Computed values

A freestanding sheet of gallium(II) sulfide (biaxially strained in plane by -1.2%) was studied in HSE06@PBE, where its IP equals 6.8 eV.
A sheet of MgPbO2 (+4% biaxial strain in its plane) was studied in HSE06@PBE, where its IP equals 5.3 eV.